{"formula": "Ni2Si (dinickel silicide)", "sg": "Pnma, orthorhombic", "xc": "r2SCAN + Boltzmann transport", "remark": "this method missed its lab check", "phonon-limited electrical resistivity along a at 295 K [micro-ohm cm]": 17.4, "electron-phonon resistivity at 295 K along [010] [micro-ohm cm]": 16.6, "c-axis phonon-limited resistivity at 295 K [micro-ohm cm]": 20.0, "direction-averaged phonon-limited resistivity at 295 K [micro-ohm cm]": 17.9}